DFT-r2SCAN run on La2ScCu3Ge4 (space group P-4m2) finished: interband ε2 (0.5 eV) = 33, interband ε2 (0.75 eV) = 30, interband ε2 (1 eV) = 20, interband ε2 (1.25 eV) = 21, interband ε2 (1.5 eV) = 22, interband ε2 (2 eV) = 20
r²SCAN+U+rVV10 run on Cs3Co2Cl8 (space group R-3m) finished: volume = 31.5 Å³ per atom